Computed values

PBEsol run on LaZnGa2AlP4O in P3m1, trigonal finished: ρ = 4.35 g/cm³, energy relative to competing phases = 58 meV per atom
r2SCAN run on yttrium tantalate in I41/amd, tetragonal finished: ρ = 6.32 g/cm³, E_coh = 7.33 eV atom⁻¹ [experimental value: YTaO4 (phase not stated): density 7.5 g/cm³ (Nb-activated phosphor)]
r2SCAN run on HfTa2As2Se in P-6m2, hexagonal finished: ρ = 11.76 g/cm³, energy relative to competing phases = 158 meV per atom, E_coh = 5.85 eV atom⁻¹, N(EF) = 0.31 per eV per atom
r2SCAN run on scandium carbodiimide in R-3c, rhombohedral finished: ρ = 2.35 g/cm³, energy relative to competing phases = -67 meV per atom, E_coh = 6.28 eV atom⁻¹
r2SCAN+rVV10 run on CdSb2Se2S2 in R-3m finished: ρ = 5.60 g/cm³, energy relative to competing phases = 29 meV per atom, E_coh = 3.05 eV atom⁻¹
r2SCAN+rVV10 run on gallium nitride in P4/nmm, tetragonal finished: ρ = 5.77 g/cm³, energy relative to competing phases = 792 meV per atom, E_coh = 3.83 eV atom⁻¹ [experimental value: GaN (P63mc): cohesive energy 901 kJ/mol, or 4.67 eV per atom (heats of formation); GaN (wurtzite, P63mc): density 6.1 g/cm³ (300 K)]
r2SCAN run on CaIrSi in Pnma, orthorhombic finished: ρ = 8.10 g/cm³, energy relative to competing phases = 61 meV per atom, E_coh = 5.47 eV atom⁻¹, N(EF) = 0.42 per eV per atom
r2SCAN run on Tl2AgGa3Al4S12 in P1, triclinic finished: ρ = 3.87 g/cm³, energy relative to competing phases = 24 meV per atom, E_coh = 3.93 eV atom⁻¹
PBEsol run on La2MgSi2S2 in R-3m finished: ρ = 4.73 g/cm³, energy relative to competing phases = 33 meV per atom, N(EF) = 0.25 per eV per atom
r2SCAN run on Ti2VMo2 in I4/mmm, tetragonal finished: ρ = 7.22 g/cm³, E_coh = 5.09 eV atom⁻¹, N(EF) = 1.193 per eV per atom
optB86b-vdW run on Y2SnTe7 in Cmmm, orthorhombic finished: ρ = 6.40 g/cm³, energy relative to competing phases = 46 meV per atom, N(EF) = 0.33 per eV per atom
r2SCAN run on Ca2O in Fm-3m, cubic finished: ρ = 2.97 g/cm³, energy relative to competing phases = 769 meV per atom, E_coh = 3.71 eV atom⁻¹
r2SCAN run on Hg6TeO6F6 in R-3, rhombohedral finished: ρ = 9.46 g/cm³, energy relative to competing phases = 44 meV per atom, E_coh = 2.53 eV atom⁻¹
r2SCAN+rVV10 run on Ca2GeSe3 in Immm, orthorhombic finished: ρ = 4.36 g/cm³, E_coh = 4.34 eV atom⁻¹
r2SCAN run on CeCmO4 in R-3m, rhombohedral finished: ρ = 9.39 g/cm³, energy relative to competing phases = 9 meV per atom, E_coh = 6.55 eV atom⁻¹
r2SCAN+U run on LiAlCr4O8 in F-43m, cubic finished: ρ = 4.46 g/cm³, energy relative to competing phases = -3 meV per atom
r2SCAN+rVV10 run on ScAlBr6 in R3 finished: ρ = 4.02 g/cm³, energy relative to competing phases = 10 meV per atom, E_coh = 3.70 eV atom⁻¹
r2SCAN+rVV10 run on ZrSnSi2Se6 in C2, monoclinic finished: ρ = 4.65 g/cm³, energy relative to competing phases = 32 meV per atom, E_coh = 4.29 eV atom⁻¹
r2SCAN run on PdTi4N3 in P63/mmc, hexagonal finished: ρ = 6.36 g/cm³, E_coh = 6.25 eV atom⁻¹, N(EF) = 0.602 per eV per atom
r2SCAN run on CaSi3F in P-3m1 finished: ρ = 2.52 g/cm³, energy relative to competing phases = 34 meV per atom, E_coh = 4.76 eV atom⁻¹
r2SCAN run on Sr7LaV4O16 in P4mm, tetragonal finished: ρ = 5.46 g/cm³, energy relative to competing phases = -6 meV per atom, E_coh = 5.98 eV atom⁻¹, N(EF) = 0.10 per eV per atom
r2SCAN+rVV10 run on PbSnGeSe3 in P3m1, trigonal finished: ρ = 6.76 g/cm³, energy relative to competing phases = 58 meV per atom, E_coh = 3.53 eV atom⁻¹
r2SCAN run on Mg6Pt5H7 in C2/m, monoclinic finished: ρ = 9.23 g/cm³, energy relative to competing phases = 49 meV per atom, E_coh = 3.61 eV atom⁻¹, N(EF) = 0.17 per eV per atom
r2SCAN+U run on MgMnVF6 in P42nm, tetragonal finished: ρ = 3.71 g/cm³, energy relative to competing phases = 5 meV per atom